Computed values

At the r²SCAN+rVV10 level, Sn adatom on a freestanding 1T-phase HfS<sub>2</sub> monolayer shows a most stable charge with Fermi level in mid gap of 2 e.